B2NP (space group P-4m2), at 8 GPa by TPSSh → computed band gap 1.0 eV
Y3BiSe4F4 (space group P3m1) by r2SCAN+D3(BJ) → formation energy -2.8 eV/atom
SrP4 (space group P21/c) by PET-MAD-S 1.6 (machine-learned potential) → lowest optical phonon at the zone centre (negative if imaginary) 58.30 cm⁻¹, mean lattice thermal conductivity at 300 K 3.249 W/(m K), mean lattice thermal conductivity at 300 K with a single isotope of each element 3.254 W/(m K)
MgCd2S2Te (space group P3m1), +4.5% biaxial (0001) strain at constant perpendicular cell length by DFT (r2SCAN) → lowest optical phonon at the zone centre (negative if imaginary) 37.13 cm⁻¹
ZrFe4Co (space group R3m) by DFT-PBEsol → density of states within about 0.4 eV of the Fermi level 1.054 states/eV per atom, spin polarisation near the Fermi level -42.70 %, shear modulus (Hill average) 79.06 GPa, Young's modulus (Hill average) 206.3 GPa, highest zone-centre vibration of the computed cell 399.1 cm⁻¹, largest spin moment on one atom 2.837 μB
VNi5 (space group C2/m), +1.5% uniaxial strain along [001] by r2SCAN+rVV10 → density of states within about 0.2 eV of the Fermi level 0.982 states/eV per atom, energy relative to the unstrained cell 1.804 meV/atom, uniaxial stress, positive in tension 3.555 GPa
MgV2O6 (space group C2/m), at 16 GPa by DFT (LDA) → computed band gap 2.4 eV
β-zirconium monosilicide by WC → density of states within about 0.2 eV of the Fermi level 0.292 states/eV per atom, mean Fermi velocity 4.865 10⁵ m/s
TiMo3Si2C6 (space group P3m1), uniaxially strained by -1.5% along [0001] by DFT (r2SCAN) → volume 12 Å³/atom
Zr2Si2SeS (space group P4mm) by SCAN+rVV10 → volume 18 Å³/atom
delafossite YCuO2 (space group R-3m) by mBJ → onset of strong absorption (10 per μm) 2.936 eV, reflectance at 589 nm 15.13 %, refractive index at 589 nm 2.273, extinction coefficient at 589 nm 0.000, refractive index at 193 nm 1.929, extinction coefficient at 193 nm 0.301
Ta3Cu (space group P4/mmm) by PET-OMat-S (machine-learned potential) → formation energy 0.1 eV/atom
Na4Ba3SrAs4 (space group P-43m) by r2SCAN+SOC → electron effective mass 0.22 m_e
Na4AuIBrCl (space group P2/m) by r2SCAN+D4 → volume 27 Å³/atom
La2SeSCl2 (space group Pmn21) by HISS+SOC → computed band gap 2.6 eV
Zr3C (space group Immm) by MACE-MPA-0 (machine-learned potential) → bulk modulus 103 GPa